[r2SCAN molecular dynamics] initially adsorbate-free TiN(100) slab with H added at an areal density of 1.4 nm⁻², recoil ejection of TiH from the surface, recoil: 8.95 eV to whole TiH, direction: outward normal, Ti-N bonds to surface: 5, depth of group's Ti below highest atom: 1.75 Å, cell: 0.71 nm², temperature: 0 K, one trajectory: restoring force on TiH at 119.8 fs = 0.43 eV/Å, restoring force on TiH at 157.3 fs = 0.26 eV/Å